First-principles data

crystal & system & theory & remark & log10(r$_{net}$ / s⁻¹) per site at 250 °C, competing reactions neglected & log10(r$_{net}$ / s⁻¹) per site at 400 °C, competing reactions neglected & log10(r$_{net}$ / s⁻¹) per site at 550 °C, competing reactions neglected \\
\hline
non-crystalline SiO$_2$ with 4.1 surface OH groups per square nanometer & reaction [C2H5O]* + MoF6 → F* + [C2H5O]MoF5 at a full inhibitor layer of ethanol (bound by EtOH + OH* → C2H5O* + H2O; 3.4 per nm²), 10 Pa gas pressure, 1.45 nm² cell & transition-state theory on optB88-vdW//r2SCAN+rVV10 & not checked against measurements; one patch of a glass that a learned potential made; the slab has a lower form; with estimated vibrations & -4.8 & -3.8 & -3.1 \\